{"formula": "interstitial H near the interface of SiO2 on the polar faces of 4H-SiC", "case": "7.0 Å into the 4H-SiC from interface 2, the C face, (000-1), of 4H-SiC against SiO2, bonded to 1 C + 1 Si at charge +1, bonded to 4 Si at charge -1", "xc": "HSE", "remark": "one site in one model; shallow levels aren't counted", "q(EF = E_VBM), 4H-SiC [e]": 1, "stable defect charge in the n-type limit (EF = E_CBM) of 4H-SiC [e]": -1}